Simulation summary

Task: estimate the DFT-LDA result for the (001) face of TiO2-II (space group #60) (4.9 Å thick).
Answer: electron affinity (EA) 4.85 eV
As measured, TiO2 (phase not stated) has an electron affinity of 3.9 eV.

Q: What does revTPSS give for the (100) face of tetragonal InSc2YN4 (space group #119) (9.3 Å thick) (remark: doubtful: it includes the strain energy of another functional's geometry)?
A: The surface energy γ is 1.04 J m-2.

Task: estimate the r2SCAN+SOC result for the (100) face of orthorhombic Ge2SiC (space group #31) (6.2 Å thick) (remark: doubtful: it includes the strain energy of another functional's geometry).
Answer: surface energy γ 1.36 J m-2

Task: estimate the DFT (PBE) result for orthorhombic NiGe (remark: doubtful: it includes the strain energy of another functional's geometry).
Answer: E_form -0.27 eV per atom

Q: What does DFT (PBEsol) give for the (11-20) face of wurtzite CdS (6.2 Å thick)?
A: The surface energy γ is 0.42 J m-2.

Q: What does revTPSS give for the (110) surface of TiSnS4 (space group Imma) (7.5 Å film)?
A: The electron affinity (EA) is 5.42 eV.

Q: What does MACE-MPA-0 (machine-learned potential) give for the (110) face of cubic Sn2CoMn (space group #225) (6.7 Å thick) (remark: not the ground state)?
A: The surface energy γ is 0.39 J m-2.

Q: What does DFT-LDA give for Si_Ga (site 1 of 3) in orthorhombic Al2Ga5Sb7 (space group #44) (on 1 of 10 sublattice sites) (remark: doubtful: it includes the strain energy of another functional's geometry)?
A: The substitution energy is 1.22 eV.